Computed values

CuAu2V3O12 in No. 15 by r2SCAN+U -> bulk elastic modulus 18 GPa
SeO2 in P42/mbc by r2SCAN+rVV10 -> bulk elastic modulus 31 GPa
Pb8Cr7OsO32 in P1 by DFT (r2SCAN) -> bulk elastic modulus 49 GPa
Tc5Ge2As5 in P-4n2 by r2SCAN+rVV10 -> bulk elastic modulus 179 GPa
ScIn2O2 in No. 166 by DFT (r2SCAN) -> bulk elastic modulus 67 GPa
Pt3Bi2Sb in No. 63 by DFT (PBEsol) -> bulk elastic modulus 129 GPa
Si3O3N2 in No. 36 by DFT (r2SCAN) -> bulk elastic modulus 147 GPa
GdYGa18B4N24 in No. 1 by DFT (r2SCAN) -> bulk elastic modulus 199 GPa
BaPb9W10O40 in No. 82 by DFT (r2SCAN) -> bulk elastic modulus 74 GPa
In2AlAs3 in No. 119 by r2SCAN+rVV10 -> bulk elastic modulus 66 GPa
Dy2NiSn6 in No. 65 by DFT (r2SCAN) -> bulk elastic modulus 70 GPa
MnTi2N3 in No. 164 by DFT (r2SCAN) -> bulk elastic modulus 236 GPa
NaY2F7 in R-3m by DFT (r2SCAN) -> bulk elastic modulus 65 GPa
Na4Ga3Ge3O12(OH) in No. 9 by DFT (r2SCAN) -> bulk elastic modulus 54 GPa
Mg3In4Ga in No. 139 by DFT (r2SCAN) -> bulk elastic modulus 47 GPa
Sc6HfSe8 in No. 225 by DFT (r2SCAN) -> bulk elastic modulus 79 GPa